Compound & Space group & Method & Result \\
\hline
CoPtSi4 & P4/mmm & LDA & cell volume per atom 13.9 Å^3/atom \\
SrZrO3 & Imma & r2SCAN & theoretical direct gap E$_g$,dir 4.277 eV \\